MS-B86bl predicts that RuFeP2 [Pmc21] has a magnetic moment of 0.03 μB/atom.
r²SCAN gives Co₇Ti₂ [Fmmm] (remark: doubtful) a magnetic moment of 1.05 μB/atom.
r²SCAN predicts that Fe6CoGe [C2/m] has a magnetic moment of 2.22 μB/atom.
HSE predicts that CmCl₃ [P6₃/m] has a magnetic moment of 1.75 μB/atom.